Calculated properties

formula, system, functional, remark, integrated spin density summed over all Al sites [electrons], integrated spin density summed over all C sites [electrons], integrated spin density summed over all O sites [electrons]
sapphire (aluminum oxide), "V(Al)–C(Al) pair, charge 0, spin 1, about C1 symmetry", DD-PBE0 on HSE06 geometries, the ground state is unsure, -0.04, 0.00, 2.04